Formula; Symmetry; Functional; DOS at the Fermi level [per eV per atom]
SnHgCu2Se4; Pmn21, no. 31; r²SCAN+rVV10; 0.006
RhMnV2; P4/mmm, no. 123; DFT-r2SCAN; 0.79
Zn4Co2La3; C2/m, no. 12; DFT-r2SCAN; 0.56
LuV2Al20; Fd-3m; DFT-r2SCAN; 0.34
RuYLa2Ba; P4/mmm, no. 123; DFT-r2SCAN; 0.97
Ca5Ir19P12; P-62m; DFT-r2SCAN; 0.34
GaCoNb6; Pm-3, no. 200; DFT-r2SCAN; 1.00
Pt7Ca2BaB2; R-3m, no. 166; DFT-r2SCAN; 0.23
Y6AsTe3Se2; C2/m, no. 12; r²SCAN+rVV10; 0.36
Al10Ni2Ca; Cmcm, no. 63; DFT-r2SCAN; 0.40
Mn4Co3Ni; I4/mmm; DFT-r2SCAN; 0.78
Zr6NiGa2; P-62m; DFT-r2SCAN; 1.07
Pt3Ge4; R-3m, no. 166; DFT-r2SCAN; 0.29
RhMnNi2O6; R3, no. 146; r²SCAN+U; 0.42
SnAg3Br2F6; C2/m, no. 12; DFT-r2SCAN; 0.39
AuRh2Sc2; P4/mbm, no. 127; DFT-r2SCAN; 0.51
Cu3RhZr4; R-3m, no. 166; DFT-r2SCAN; 0.84
Zn2Pt3; P4/mmm, no. 123; DFT-r2SCAN; 0.39
YbS2Cl2; P-1, no. 2; r²SCAN+rVV10; 0.99
Ce2CoRu3; R-3m; DFT-r2SCAN; 1.07
ZnRhSnS4; Imma; DFT-r2SCAN; 0.28
SnRh6Sc5; Cmmm, no. 65; DFT-r2SCAN; 0.42
Pt3SrGe2; P63/mmc, no. 194; DFT-r2SCAN; 0.37
CuPd6Ta; P4/mmm, no. 123; DFT-r2SCAN; 0.66
Ir2VTiCa; I-4m2, no. 119; DFT-r2SCAN; 0.71
Ga3InZn4Sr2; P-4m2, no. 115; DFT-r2SCAN; 0.36
Ga4AgPt3La2; P-4m2, no. 115; DFT-r2SCAN; 0.59
Ti4Ni2Ga5; P2/m; DFT-r2SCAN; 0.43
Al16Rh3; Ccce, no. 68; DFT-r2SCAN; 0.20
MnAg8Se6; Pmn21, no. 31; DFT-r2SCAN; 0.14
Ni5HfSb; P4/mmm, no. 123; DFT-r2SCAN; 0.49
PtCu2AuZn4; Pmm2; DFT-r2SCAN; 0.26